DFT results

Calculations on Al3B5N8 (space group P3m1) with r²SCAN+D3(BJ) yield a lattice constant a of 2.624 Å, a lattice constant c of 27.13 Å, a calculated density of 2.536 g cm⁻³ and a ⟨dNN⟩ of 1.624 Å.
Calculations on rhombohedral iron scandium indium sulfide Fe2ScIn3S8 (space group R-3m, #166) with PW91 yield a magnetization M of 0.57 μ_B/atom.
Calculations on Ba2BiTaO6 (space group Amm2) with MACE-MPA-0 (machine-learned potential) yield a volume per atom of 17.3 Å³ per atom.
Calculations on orthorhombic W3MoSe4Te4 (space group Pmm2, #25) (biaxially strained by -1.5% in the (010) plane) with PET-OMat-S+D3(BJ) (machine-learned potential) yield a volume per atom of 22.0 Å³ per atom.
Calculations on SnTa2CGe2 (space group I-4m2) with LAK yield a formation energy of 0.26 eV/atom.
Calculations on a 2D slab of In2Ga2Se3Te (ε_biax = +1.5% in plane) with DFT (r2SCAN) (remark: doubtful) yield a valence band maximum below the vacuum level of 5.67 eV.
With DFT-PBE, we obtain for L12 scandium trialuminide a near-Fermi-level density of states (DOS, window half-width ≈ 0.2 eV) of 0.327 states/eV per atom, a mean carrier speed at the Fermi energy of 7.185 10⁵ m/s, an intraband plasma frequency ωp (isotropic average) of 5.695 eV and a product of resistivity and electron mean free path, averaged over directions of 13.32 10⁻¹⁶ Ω m².
With Stillinger-Weber (force field), we obtain for orthorhombic Cd7S3Se2Te2 (space group Imm2, #44) (biaxially strained by +1% in the (010) plane) a strain-induced change in total energy of 1.779 meV/atom and a half-trace of the in-plane stress tensor (compression negative) of 1.010 GPa.
With DFT-PBE, we obtain for cubic BaSrTi2O6 (BST50) (space group Fm-3m, #225) (biaxially strained by +2% in the (111) plane) a strain-induced change in total energy of 10.48 meV/atom and a half-trace of the in-plane stress tensor (compression negative) of 6.678 GPa.
With DFT-PBEsol, we obtain for cubic Ni3Al (trinickel aluminide) (space group Fm-3m, #225) (under 12 GPa) a volume per atom of 10.4 Å³ per atom.
Calculations on tetragonal Zr2CN (space group P4/mmm, #123) (+3% [001] uniaxial strain, lateral dimensions fixed) with DFT-PBEsol yield a near-Fermi-level density of states (DOS, window half-width ≈ 0.2 eV) of 0.259 states/eV per atom, a mean carrier speed at the Fermi energy of 7.869 10⁵ m/s, a strain-induced change in total energy of 16.32 meV/atom and a uniaxial normal stress (compression negative) of 13.73 GPa.
With MACE-MPA-0 (machine-learned potential), we obtain for trigonal Ge3C (space group P3m1, #156) a c44 of 35.88 GPa.
With HSEsol, we obtain for zinc-blende InAs (space group F-43m) a calculated band gap of 0.32 eV. In experiments on it, the band gap is 0.35 eV (298 K).
Calculations on monoclinic BaS2 (barium disulfide) (space group C2/c, #15) (under +4.5% shear between [100] and [010]) with DFT-PBE yield a ⟨dNN⟩ of 2.477 Å, a min. Ba–1NN distance of 3.161 Å and a distance from Ba to its farthest first-shell neighbor of 3.289 Å.
With DFT-PBE, we obtain for Ta2MoHg (space group Fm-3m) (at 8 GPa) a volume per atom of 17.4 Å³ per atom.
Calculations on orthorhombic magnesium cadmium sulfide Mg5Cd3S8 (space group P222, #16) with PET-MAD-S 1.6 (machine-learned potential) yield a wavenumber of the lowest-lying optical phonon at the Brillouin zone centre (negative if imaginary) of 56.78 cm^-1.